Formula & Space group & Case & Theory & Highest spin moment of any atom [Bohr magnetons] & Energy difference ΔE with respect to the unstrained lattice [meV/atom] & Mean in-plane stress σ_∥ (positive = tensile) [GPa] \\
\hline
BaIrPdO6 & P312 & -0.8% biaxial strain in the (0001) plane & MS1 & 1.400 & 1.397 & -1.589 \\